Computed values

When MoCl5 adsorbed on bare Ru(10-10) (0.92 nm² cell) is calculated with transition-state theory on r²SCAN+rVV10 (remark: r2SCAN+rVV10's magnetism here may be an artefact), the Arrhenius activation energy for molecular desorption (250 °C) is 7.24 eV, the log10(A_des / s⁻¹) for molecular desorption at 250 °C is 19.1, the decadic logarithm of the molecular desorption rate constant in s⁻¹ at 150 °C is -67.3, the decadic logarithm of the molecular desorption rate constant in s⁻¹ at 250 °C is -50.7, the decadic logarithm of the molecular desorption rate constant in s⁻¹ at 350 °C is -39.5 and the decadic logarithm of the molecular desorption rate constant in s⁻¹ at 450 °C is -31.5.
We ran HSE06-D3(BJ)//r²SCAN+rVV10 on the reaction O-H* + Cu(hfac)2 → O-Cu(hfac)* + Hhfac (Cu(hfac)2 = bis(hexafluoroacetylacetonato)copper) on amorphous SiO2 with 4.1 OH/nm² (surface cell area 2.90 nm²) (remark: not checked against measurements; one patch of a glass that a learned potential made; the slab has a lower form) and found that its adsorbed-product state energy with respect to the isolated reactants is -0.35 eV, its reaction energy to the fully separated products, referenced to the separated reactants is 0.10 eV and its by-product desorption energy is 0.44 eV.